First-principles data

bare NiSi (010) substrate (Pnma axes, b < a, c), surface Ni atom (bonded to 4 Si; level with the surface's top heavy atom; one of 4 alike)
functional: r2SCAN on r2SCAN+rVV10 geometries
remark: the thin slab distorts; the surface is metastable, as it has a lower form
Q_Bader of Ni (ground state): -0.56 e
final-state Bader charge of Ni, including the core-hole charge: -0.13 e

bare NiAl(110) surface, surface Ni atom (bonded to 6 Al and 4 Ni, and to Al of the adsorbate; 0.2 Å below the adsorbate-free surface's top heavy atom) beside intact adsorbed Al(NMe2)3, coverage 1.08 per nm²
functional: r2SCAN on r2SCAN+rVV10 geometries
Q_Bader of Ni (ground state): -2.35 e
final-state Bader charge of Ni, including the core-hole charge: -1.60 e